Crystal & Symmetry & System & Functional & Total magnetic moment per atom [μB per atom] \\
\hline
Mg2Co3Ga & R-3m & +2% biaxial strain in the (0001) plane, other dimensions held & DFT (PBEsol) & 0.61 \\
Co4PdPt3 & I4/mmm & - & PBEsol+SOC & 1.11 \\